DFT results

[PET-OMAD-S (machine-learned potential)] antifluorite K2Se (Fm-3m, no. 225): ν (Hill average) = 0.292, longitudinal sound velocity vl (polycrystalline) = 3.336 km s⁻¹, transverse acoustic velocity vT in polycrystalline form = 1.807 km s⁻¹, Debye temperature from elastic wave velocities = 180.6 K
[PBEsol] Ga4SiGe3O14 (R-3m): maximum phonon frequency at Γ (simulation cell) = 954.7 cm⁻¹
[HSE06] wurtzite MgTe (P63mc), -3% uniaxial strain along [11-20], other dimensions held: theoretical energy band gap = 3.35 eV; vs expt.: unstrained MgTe (β, wurtzite, P63mc): band gap = 3.49 eV (direct)
[r2SCAN+SOC] InHgPTe (R3m, no. 160): ΔHf = -0.25 eV/atom
[HSE06] VTiC (Pmn21, no. 31) (remark: doubtful: it includes the strain energy of another functional's geometry): ΔHf = -0.69 eV/atom
[SevenNet-l3i5 (machine-learned potential)] La2Se2HF (P-6m2): compression modulus = 74 GPa
[rev-vdW-DF2] ordered Mg0.2Zn0.8S (R3m, no. 160): CBM effective mass = 0.18 m₀
[PBEsol] Ba2LaFeO6 (Fm-3m), on the lattice of Ba2ScFeO6 (remark: without LO-TO splitting): highest-frequency Γ mode without LO–TO splitting = 878 cm⁻¹
[r2SCAN] B2AsP (P-4m2, no. 115), 3 + 3 superlattice (remark: doubtful): static dielectric constant ε0 = 9.1
[optB88-vdW] ordered Hf0.8Zr0.2S1.8Te0.2 (P3m1, no. 156), +3% uniaxial strain along [11-20]: volume per atom = 23.2 A^3/atom
[AM05] ordered Si0.5Ge0.5 (P21, no. 4) (remark: doubtful): average ε∞ = 27.19, orientationally averaged refractive index in the long-wavelength limit = 5.215
[PBEsol] TaS (P63/mmc, no. 194): electronic density of states near the Fermi level (within about 0.4 eV) = 0.557 states/eV per atom, maximum phonon frequency at Γ (simulation cell) = 393.0 cm⁻¹
[HSE06] ZnPbSn2P3Sb (P1): volume per atom = 27.4 A^3/atom
[r2SCAN] ordered Mg0.25Cd0.75Te (P3m1, no. 156), on the lattice of MgZn3Te4: average nearest-neighbor distance = 2.679 Å, average distance from the Cd site to its 4 nearest neighbors = 2.699 Å
[PBEsol] B3N2As (I-4m2, no. 119), +1.5% uniaxial strain along [110]: volume per atom = 8.2 A^3/atom
[r2SCAN] SnTi3 (I4/mmm, no. 139): crystallographic density Dx = 6.069 g cm⁻³, average nearest-neighbor distance = 2.857 Å, a-axis lattice constant = 4.040 Å, c = 8.793 Å, average distance from the Sn site to its 12 nearest neighbors = 2.943 Å; vs expt.: SnTi3 (P63/mmc): density = 6 g/cm³
[PBEsol+DMFT] Pd2Ti (I4/mmm, no. 139), +1% uniaxial strain along [100]: long-time d-shell moment in the paramagnet (maximum over sites) = 0.139 μ_B, largest equal-time local magnetic moment of any d shell = 1.587 μ_B, quasi-particle mass in units of the bare band mass = 1.143
[MS-B86bl] Al6Ti2Y (P6/mmm, no. 191): ΔHf = -0.31 eV/atom
[r2SCAN] Sn2Au2Ba (I4/mmm, no. 139), +1.5% shear strain between [110] and [001]: average nearest-neighbor distance = 2.974 Å, minimum first-shell distance around Sn = 2.817 Å, maximum distance from Sn to its first-shell neighbors = 2.831 Å
[PET-MAD-S 1.6 (machine-learned potential)] Ta4NbW (C2/m): volume per atom = 17.7 A^3/atom
[rVV10] Mg3AlGaSe6 (R3m), +3% uniaxial strain along [1-100], other dimensions held: E_strain = 4.543 meV atom⁻¹, uniaxial stress (+ tensile, − compressive) = 1.874 GPa
[HSEsol] SbFeO3 (Pm, no. 6) (remark: not the ground state): reciprocal of the direction-averaged inverse hole effective mass = 0.696 m₀, largest atomic spin magnetic moment = 3.951 μ_B
[PBEsol] ordered MgInBr2.5Cl0.5 (I4/mmm, no. 139): average ε∞ = 4.644, orientationally averaged refractive index in the long-wavelength limit = 2.155, signed birefringence (nε − nω) = 0.017
[PET-OMat-S (machine-learned potential)] InScZnSSe3 (P1, no. 1): compression modulus = 26 GPa
[r2SCAN] Ir3RbCs2S6 (Cm, no. 8): maximum phonon frequency at Γ (simulation cell) = 363.0 cm⁻¹, mixing enthalpy with respect to R3m CsIrS2 and R3m RbIrS2 = 3.522 meV atom⁻¹
[r2SCAN+D3(BJ)] Sc2H2FBr3 (P3m1): theoretical smallest direct gap = 3.293 eV
[PET-OMAD-S (machine-learned potential)] delta′-NbN, at 2.5 GPa (remark: without LO-TO splitting): highest-frequency Γ mode without LO–TO splitting = 668 cm⁻¹
[OFR2] SnAlPt (F-43m, no. 216): ΔHf = -0.67 eV/atom
[LAK] Sn3CuBa (I4mm, no. 107): electronic density of states near the Fermi level (within about 0.4 eV) = 0.257 states/eV per atom
[PBEsol] NiPtW2 (Pmm2, no. 25) (remark: without LO-TO splitting): highest-frequency Γ mode without LO–TO splitting = 219 cm⁻¹
[PBEsol] Ca2Zn3Se5 (R3m): volume per atom = 26.5 A^3/atom
[MACE-MPA-0 (machine-learned potential)] SnAg2Cu2Sb (P4mm, no. 99): compression modulus = 75 GPa